Calculated properties

surface reaction H2O_ads → OH_ads + H_ads on Rh(111) with 3.0 × 10¹⁴ cm⁻² of preadsorbed CH2CHCH2, simulation cell of 1.01 nm² in the surface plane | harmonic transition-state theory on optB88-vdW//rev-vdW-DF2 (remark: the same calculation in rev-vdW-DF2 missed its lab check on clean surfaces' barriers) | log₁₀ of the forward rate constant k_f (s⁻¹) at 200 °C 4.9 | log₁₀ of the forward rate constant k_f (s⁻¹) at 300 °C 6.0 | log₁₀ of the forward rate constant k_f (s⁻¹) at 400 °C 6.8 | log10 k_b (s⁻¹ per site, unit coverages) at 300 °C 6.8 | log10 of the unblocked reaction probability per gas-surface encounter at 300 °C (no blocking by the layer) -5.2
La,Nb-codoped polar orthorhombic HfO2 (Pca2₁) with 6.25% La and 6.25% Nb on the cation sites, (001)-oriented film at 0% epitaxial strain, biaxial, one Hf28La2Nb2O64 special quasirandom structure, uniform switching through the t-phase | r2SCAN+rVV10 (remark: this method missed its lab check; real films switch at far lower fields) | intrinsic coercive field for forward switching, from the steepest slope of the energy path 12.8 MV/cm | intrinsic coercive field for backward switching, from the steepest slope of the energy path 14.1 MV/cm
o-Hf0.5Zr0.5O2(100) on a-SiO2, Zr atom (bonded to 6 O at 2.02 to 2.32 Å; 2.2 Å from the defect's centre; 6.3 Å into the orthorhombic Hf0.5Zr0.5O2 from the interface) at an O vacancy (charge 0; 4.5 Å into the orthorhombic Hf0.5Zr0.5O2 from the interface) in a stack | HSE06 ΔSCF (remark: atoms' shifts narrowly missed their lab check; one small model of the interface; the alloy is an ordered stand-in) | change in the same atom's Zr 3d binding energy on introducing the defect -1.00 eV
monoclinic hafnia (space group P21/c, monoclinic), W_Hf-Si_Hf, net spin moment: 2 μB for charge 0, 1 μB for charge -1, metastable defect configuration for charge -1 | HSE | charge-state transition level (0/−) referenced to the VBM 5.07 eV | charge-state transition level (0/−) under the CBM 0.65 eV
aqueous cleavage of the Zn-O bond of Zn(OH)(H2O)2-OGa(OH)2(H2O) (a cluster model of an oxide of In, Ga, Zn or Sn, such as IGZO or ITO) by acid hydrolysis with H3O⁺, hydrolytic pathway, 1 M etchant, 3 added explicit waters | ωB97M-V/C-PCM//B3LYP-D4 (remark: this method missed its lab check; includes the metal's uptake of water; the metal may hold too few waters; forms with a further bridge, which can be much lower, were left out) | relative Gibbs energy of the post-reaction complex (25 °C, separated reactants as zero) -56.9 kJ/mol
a-InGaZnO4 (low density, 4.75 g/cc), Zn atom (bonded to 4 O; 3.68 Å from the defect) at an O vacancy (charge +2; the missing O was bonded to 2 Ga and 2 Zn; nearest metals Ga at 1.7 Å, Zn at 2.1 Å, Ga at 2.5 Å, Zn at 2.7 Å and Ga at 3.1 Å) | r²SCAN (remark: such values missed their lab check; a learned potential made the glass; includes a lasting rearrangement of the glass; the sign means little, as η is near 1) | QCC C_Q for Zn-67 15.6 MHz | EFG tensor asymmetry 0.92
β-silicon nitride (space group P63/m, hexagonal), C_Si-C_Si, net spin moment: 1 μB for charge -1, 0 μB for charge -2, metastable defect configuration for charge -2 | HSE (remark: one charge is never the lowest (negative U); from an extrapolated curve; such barriers missed their lab check, and real ones can be far lower) | classical hole-capture energy barrier from the crossing of the configuration-coordinate curves, initial charge -2 2.50 eV
a single Zn adatom on 4H-SiC(0001), with one H on each top Si atom | GGA-PBEsol (remark: the same calculation in r2SCAN+rVV10 missed its lab check on metal adatoms) | E_ads (vs. isolated atom, negative = bound) -0.050 eV
copper (Cu) (space group Fm-3m, cubic), cleavage along a (111) plane doped with Bi at Cu sites, Bi areal density 9.04 nm⁻², i.e. 1 per 2 in-plane primitive cells, uncharged cell, interlayer spacing 2.06 Å at the cut | r²SCAN (remark: not checked against measurements; the guests by themselves already part the crystal) | relaxed work of separation W_sep (both surfaces combined) 0.957 J m-2
SrTiO3 (amorphous), reaction Ti-O + NH3 → Ti-NH2 + H-O of one molecule with one Ti-O bond, at one 1.77 Å bond picked for a low transition state, with the attacked Ti bonded to 5 O, and the leaving O to 1 Ti and 3 Sr at angles of 91°, 100° and 147° to the bond, before the molecule comes | r2SCAN+rVV10 (remark: a learned potential made the glass) | net Bader charge of the titanium atom under attack 2.22 e | Bader charge q(O) of the leaving atom -1.26 e
an N vacancy near the interface of HfO2 on GaN(0001), 1.5 Å into the GaN from interface 1, the Ga face, (0001), of GaN against HfO2, at a site bonded to 4 Ga | HSE (remark: one site in one model; the defect moves or rebonds away from this site; includes a wider rearrangement of the stack; not converged with the cell's size; this method missed its lab check; includes rebonding) | configuration coordinate displacement ΔQ for the +3/+1 transition 18.4 amu^½ Å
a-In–Ga–Zn–O with cation ratio In:Ga:Zn = 2:3:1, O atom (bonded to 2 In and 1 Ga at 1.81 to 2.14 Å), sample 3, generated by quenching, no defect introduced | r²SCAN (remark: such values missed their lab check; a learned potential made the glass) | ¹⁷O C_Q 4.99 MHz | EFG tensor asymmetry 0.55
pentatitanium trisilicide (Ti5Si3) (space group P63/mcm, hexagonal), Ar_i, lowest-energy site, Ar coordinated by 6 Ti | r²SCAN (remark: rough, from a coarse k-mesh) | V_rel 13.3 Å^3
reaction Ru(EtCp)2* → Ru(cyclo[C(CH2CH2)CHCHCHCH])(EtCp)* + H* on Ru(10-11) | harmonic transition-state theory on optB88-vdW//rev-vdW-DF2 (remark: the same calculation in rev-vdW-DF2 missed its lab check on barriers; an adsorbate's ring lies on the surface, and has nearly left its metal) | log10 k_b (s⁻¹ per site, unit coverages) at 300 °C -15.2
ordered Hf0.5Zr0.5O2 (space group Pc, monoclinic), Y_Zr-La_Zr, alloy with ordered site occupancies, energetically preferred defect structure taken separately for each charge | HSE (remark: the pair may not be bound; not checked against measurements) | relaxation volume in charge state -2 with the Fermi level at the valence band maximum 21.4 Å^3 | V_rel (q = -2, E_F = CBM) 17.9 Å^3 | dE_f/dε_∥ ((001) biaxial strain, tension positive, charge state -2, E_F = E_VBM) -360 meV/% | dE^f/dε under [100] uniaxial tension, charge state -2, E_F = E_V -51 meV/%
aqueous F⁻/NH4⁺ cleavage of the Ge–Ge bond in Ge(GeH3)3–GeH3, a cluster model for germanium, 3 additional explicit water molecules, 1 M preassociated etchant, direct pathway without adduct formation | ωB97M-V/SMD//B3LYP-D4 (remark: this method missed its lab check; no saddle was found, so a constrained structure stands in for it) | electronic energy of the first transition state relative to the separated reactants (Ge-F forms and Ge-Ge breaks) 98.4 kJ/mol